{"compound": "YSc2InN4", "space_group": "I-4m2", "method": "r2SCAN", "average electron effective mass [mₑ]": 0.34}
{"compound": "In3GaBAs5", "space_group": "Cm", "method": "HSE06", "average electron effective mass [mₑ]": 0.05}